DFT-PBEsol gives Th-doped Σ3 (111)[1-10] symmetric tilt grain boundary of fcc Ir (solute concentration at the boundary of 1 atom/0.77 nm²) (remark: the same calculation in r2SCAN missed its lab check) an impurity segregation energy from substitutional solution in bulk iridium, energetically most favourable site (negative if bound) of -0.21 eV.